DFT results

crystal	space group	system	theory	result
Al$_2$AsP	No. 160	-2.4% (0001) biaxial strain	GGA-PBE	E$_{strain}$ 14.09 meV per atom; mean in-plane stress σ$_∥$ (positive = tensile) -4.340 GPa
HgZn3Se2Te2	P3m1	-1.5% biaxial strain in the (0001) plane	PBEsol+D3(BJ)	E$_{strain}$ 3.321 meV per atom; mean in-plane stress σ$_∥$ (positive = tensile) -1.385 GPa
Ni4SiGeO8	F-43m	-4.5% biaxial strain in the (001) plane, other dimensions held	CHGNet 0.3.0 (machine-learned potential)	E$_{strain}$ 59.52 meV per atom; mean in-plane stress σ$_∥$ (positive = tensile) -25.37 GPa
Al$_2$CoRu	No. 123	under +2.25% shear between [110] and [001]	MACE-MPA-0 (machine-learned potential)	E$_{strain}$ 2.348 meV per atom; τ$_{shear}$ 2.643 GPa
PdS$_5$SeTa$_2$	-	two-dimensional (2D) nanosheet, ε$_{xx}$ = +3%, other strain components zero, x ∥ shortest lattice vector	PET-OMAD-S (machine-learned potential)	E$_{strain}$ 8.740 meV per atom; in-plane uniaxial stress (+ tensile, − compressive) 2.771 N/m
Pb$_6$SSe$_3$Te$_2$	No. 6	ε_[001] = +1.5%, uniaxial	GGA-PBEsol	E$_{strain}$ 0.932 meV per atom; longitudinal stress in uniaxial tension (+) or compression (−) 0.692 GPa
CoCuTi$_2$	No. 123	under +4.5% shear between [100] and [001]	PET-OMat-S (machine-learned potential)	E$_{strain}$ 3.534 meV per atom; τ$_{shear}$ 1.908 GPa
zincblende indium phosphide	No. 216	+0.5% (001) biaxial strain	GGA-PBE	E$_{strain}$ 0.340 meV per atom; mean in-plane stress σ$_∥$ (positive = tensile) 0.417 GPa
GeHfTe$_4$	No. 36	+1.5% (010) biaxial strain	PET-OMAD-S+D3(BJ) (machine-learned potential)	E$_{strain}$ 3.057 meV per atom; mean in-plane stress σ$_∥$ (positive = tensile) 1.233 GPa
InN$_4$ScY$_2$	No. 12	under uniaxial strain of +2.4% in the [001] direction, other dimensions fixed	GGA-PBEsol	E$_{strain}$ 7.372 meV per atom; longitudinal stress in uniaxial tension (+) or compression (−) 7.371 GPa
B20 manganese monosilicide	-	(001)-plane biaxial strain: -1.5%, cell clamped out of plane	PET-OMat-S (machine-learned potential)	E$_{strain}$ 6.606 meV per atom; mean in-plane stress σ$_∥$ (positive = tensile) -6.399 GPa
alpha-zinc sulphate	-	ε_[010] = +1.6%, uniaxial	PET-OMAD-S+D3(BJ) (machine-learned potential)	E$_{strain}$ 0.815 meV per atom; longitudinal stress in uniaxial tension (+) or compression (−) 1.419 GPa
AgGeN$_4$Sc$_2$	No. 187	under +2.25% shear between [0001] and [11-20]	GGA-PBE	E$_{strain}$ 1.341 meV per atom; τ$_{shear}$ 1.419 GPa
Cd$_2$PbSSe$_2$	No. 164	+1.2% (0001) biaxial strain	GGA-PBE	E$_{strain}$ 1.947 meV per atom; mean in-plane stress σ$_∥$ (positive = tensile) 1.047 GPa
As$_3$GaIn$_2$	No. 156	+4.5% (0001) biaxial strain	GGA-PBEsol	E$_{strain}$ 36.42 meV per atom; mean in-plane stress σ$_∥$ (positive = tensile) 4.627 GPa
ZnIn$_2$S$_4$ (ZIS)	-	two-dimensional (2D) nanosheet, ε$_{xx}$ = +3%, other strain components zero, x ∥ shortest lattice vector	GGA-PBE	E$_{strain}$ 5.348 meV per atom; in-plane uniaxial stress (+ tensile, − compressive) 2.858 N/m
GeSb$_2$Se$_4$	-	two-dimensional (2D) nanosheet, uniaxially strained in-plane by -1%, normal to a shortest lattice vector	rev-vdW-DF2	E$_{strain}$ 0.543 meV per atom; in-plane uniaxial stress (+ tensile, − compressive) -0.871 N/m
Ga$_2$InN$_3$	No. 8	-2% (001) biaxial strain	PET-OMAD-S (machine-learned potential)	E$_{strain}$ 8.752 meV per atom; mean in-plane stress σ$_∥$ (positive = tensile) -5.699 GPa
Li$_2$HfO$_3$ (lithium hafnate)	No. 12	+1% (001) biaxial strain	DFT-LDA	E$_{strain}$ 2.000 meV per atom; mean in-plane stress σ$_∥$ (positive = tensile) 3.544 GPa
O$_8$SiSn$_3$	No. 148	+0.5% (0001) biaxial strain	GGA-PBEsol	E$_{strain}$ 0.706 meV per atom; mean in-plane stress σ$_∥$ (positive = tensile) 2.589 GPa
HfMoN$_2$	No. 164	-3% (0001) biaxial strain	PET-OMat-S (machine-learned potential)	E$_{strain}$ 21.87 meV per atom; mean in-plane stress σ$_∥$ (positive = tensile) -11.55 GPa
CMo$_3$N$_3$Ti	No. 156	(0001)-plane biaxial strain: +1.6%, cell clamped out of plane	PET-OMAD-S (machine-learned potential)	E$_{strain}$ 10.74 meV per atom; mean in-plane stress σ$_∥$ (positive = tensile) 10.58 GPa
GeN$_8$Si$_5$	No. 6	(100)-plane biaxial strain: -3.6%, cell clamped out of plane	r²SCAN	E$_{strain}$ 55.39 meV per atom; mean in-plane stress σ$_∥$ (positive = tensile) -24.66 GPa
N$_6$Nb$_2$Ta$_3$V	No. 174	ε_[0001] = -1%, uniaxial	PET-OMAD-S (machine-learned potential)	E$_{strain}$ 1.928 meV per atom; longitudinal stress in uniaxial tension (+) or compression (−) -5.615 GPa